Calculated properties

[r²SCAN] La2Si (#140): formation energy = -0.53 eV/atom
[r²SCAN] BaTeO3 (#11): volumetric mass density = 5.54 g/cm3, energy above the convex hull of competing phases = -27 meV atom⁻¹, atomisation energy per atom = 4.66 eV/atom
[r²SCAN] tetragonal Sr2MgTeO6: net magnetic moment μ = 0.00 Bohr magnetons per atom
[G0W0@r2SCAN] VBO4 (#82): minimum direct gap from r²SCAN-based G₀W₀ = 5.30 eV, minimum direct gap minus fundamental gap from G0W0 on top of r2SCAN = 0.00 eV
[r²SCAN] Co2FeN3 (Imm2): bulk modulus B = 181 GPa
[r²SCAN] La2SbN (P4/nmm): calculated energy band gap = 0.00 eV
[r²SCAN] K2NiAs2 (#63): formation energy = -0.37 eV/atom
[r²SCAN] Ti2AuN MAX phase: volumetric mass density = 9.55 g/cm3, energy above the convex hull of competing phases = 38 meV atom⁻¹, atomisation energy per atom = 5.60 eV/atom, density of states at the Fermi energy = 0.37 per eV per atom